{"compound": "Ga2PSb(11-20) surface", "space_group": "P3m1", "system": "10.2 Å thick film", "method": "HSE12+SOC", "valence band maximum below the vacuum level [eV]": 5.1}
{"compound": "TaYN2(10-10) surface", "space_group": "R-3m", "system": "4.6 Å thick film", "method": "HSE06 hybrid DFT", "remark": "doubtful: it includes the strain energy of another functional's geometry", "surface energy γ [J/m^2]": 2.1}
{"compound": "ZrWMoN2", "space_group": "Cc", "method": "PET-MAD-S 1.6 (machine-learned potential)", "enthalpy of formation [eV atom⁻¹]": -0.8}
{"compound": "Zn3Ni2Pd", "space_group": "P4/mmm", "method": "SevenNet-l3i5 (machine-learned potential)", "remark": "without LO-TO splitting", "top zone-centre optical mode [cm-1]": 229}
{"compound": "Sn2AuCu4Ag", "space_group": "Amm2", "system": "Zn_Ag, 1 of 4 replaced", "method": "r2SCAN meta-GGA", "near-Fermi-level density of states (DOS, window half-width ≈ 0.4 eV) [states/eV per atom]": 0.249}
{"compound": "WTaS3Te", "space_group": "Cm", "system": "sheet, 2-layer slab", "method": "r2SCAN+rVV10", "remark": "doubtful", "E_vac − EF [eV]": 5.8}
{"compound": "NbZrTe4", "space_group": "P-3m1", "system": "neutral H_i, 24-site supercell", "method": "r2SCAN+D3(BJ)", "near-Fermi-level density of states (DOS, window half-width ≈ 0.4 eV) [states/eV per atom]": 0.419}
{"compound": "MgHOF", "space_group": "Pnma", "system": "Cl substituting for O, 1 in 8", "method": "DFT (PBEsol)", "computed largest Eg near the Fermi energy [eV]": 4.078, "computed E_LUMO − E_HOMO [eV]": 0.000}